First-principles data

Li2Ti3ZnBi3 (P63/mcm) / r2SCAN+rVV10 / formation energy -0.3 eV per atom
Rb2PdP2 (Cmcm) / r2SCAN+rVV10 / formation energy -0.6 eV per atom
ScTiN2 (P4/mmm) / r²SCAN / ratio of the second-greatest to the greatest of the three principal plasma energies 0.96 / mean ε2 of the transitions between bands from 800 to 2500 nm 1.4 / mean absorption of a small sphere in water from 700 to 1350 nm 23.7 μm² per μm³ / mean absorption of a small sphere in water from 400 to 700 nm 16.5 μm² per μm³
Li2TiS3 (Fddd) / DD-r2SCANH / excess of the least direct gap over the band gap by DD-r2SCANH 0.00 eV
MgIn2Se4 (magnesium indium selenide) (P-1), gap: HSE06, wavelength: 1550, thickness: 500 / r²SCAN / computed Kane energy of the transition across the least direct gap 1.35 eV
SD-Li2PO2N / at 0 K, r2SCAN / largest clamped Pockels coefficient r 0.50 pm/V / clamped n³r in the best direction 2.7 pm/V / largest clamped n³r over the permittivity along the field 0.35 pm/V
Li5Pb2 (R-3m) / r²SCAN / density 5.57 g/cm³ / energy above competing phases 4 meV/atom / cohesive energy 2.32 eV/atom / states at Fermi level 0.18 per eV per atom
Sr2CuNTe (P4/mmm) / r2SCAN+rVV10 / formation energy -1.0 eV per atom